First-principles data

rev-vdW-DF2 predicts that one N atom in Ru(101̄1) (substitutional site, top surface layer) (N moves off-site on relaxation) has a N height above the topmost atoms of the clean surface of 0.24 angstrom, an off-center displacement of N of 1.95 angstrom, a r(N–nearest Ru) of 1.96 angstrom, a N Bader charge of -0.90 e and a max. host atom displacement of 0.08 angstrom.
rev-vdW-DF2 gives a substitutional N atom in the topmost atomic layer of the stepped Mo(321) surface (N moves off-site on relaxation) (remark: metastable, as the impurity lies lower away from the site) a N height above the topmost atoms of the clean surface of -0.17 angstrom, an off-center displacement of N of 1.41 angstrom, a r(N–nearest Mo) of 2.03 angstrom, a N Bader charge of -1.27 e and a max. host atom displacement of 0.30 angstrom.
rev-vdW-DF2 gives the transition state for diffusion of N into the Si-terminated C54-TiSi2(111) surface (axes a < b < c, the most weakly bound atom of an adsorbed layer of 4.4 N atoms/nm² (3 per cell), with the others left on the surface, between its most stable site on the surface and that up to 2.15 Å deep) (remark: the clean surface is partly reconstructed) a N height above the topmost atoms of the clean surface of -0.25 angstrom, a r(N–nearest Si) of 1.81 angstrom, a r(N–nearest Ti) of 1.89 angstrom, a shortest distance from this nitrogen atom to another nitrogen atom of the layer of 2.73 angstrom and a N Bader charge of -1.60 e.
rev-vdW-DF2 gives N_Cu in Cu(100) (site depth 5.4 Å) (N moves off-site on relaxation) a N height above the topmost atoms of the clean surface of -3.64 angstrom, an off-center displacement of N of 1.72 angstrom, a r(N–nearest Cu) of 1.90 angstrom, a N Bader charge of -1.03 e and a max. host atom displacement of 0.10 angstrom.
rev-vdW-DF2 predicts that N in place of one Al atom 4.0 Å below the Al-terminated Al3Ta(110) surface (N relaxes off the site) has a N height above the topmost atoms of the clean surface of -2.59 angstrom, an off-center displacement of N of 1.92 angstrom, a r(N–nearest Ta) of 1.98 angstrom, a r(N–nearest Al) of 2.12 angstrom, a N Bader charge of -1.96 e and a max. host atom displacement of 0.19 angstrom.
rev-vdW-DF2 gives Ni/Si-terminated NiSi(111) with one Si atom 4.9 Å below the surface replaced by N (axis convention b < a < c) a N height above the topmost atoms of the clean surface of -5.01 angstrom, an off-center displacement of N of 0.71 angstrom, a r(N–nearest Si) of 1.92 angstrom, a r(N–nearest Ni) of 1.96 angstrom, a N Bader charge of -1.50 e and a max. host atom displacement of 0.38 angstrom.
rev-vdW-DF2 predicts that N in place of one Co atom 1.9 Å below the ferromagnetic Co(0001) surface (N relaxes off the site) has a N height above the topmost atoms of the clean surface of -0.86 angstrom, an off-center displacement of N of 1.76 angstrom, a r(N–nearest Co) of 1.79 angstrom, a N Bader charge of -0.98 e, a change in the slab's magnetic moment of -3.4 μB and a max. host atom displacement of 0.14 angstrom.
rev-vdW-DF2 predicts that subsurface N interstitial in Rh(111) (N coverage 5.3 atoms/nm² (3 per cell), most weakly bound atom at its most stable site 2.15–4.3 Å below the surface, the rest staying adsorbed) has a N height above the topmost atoms of the clean surface of -3.19 angstrom, a r(N–nearest Rh) of 1.99 angstrom, a shortest distance from this nitrogen atom to another nitrogen atom of the layer of 4.67 angstrom and a N Bader charge of -0.82 e.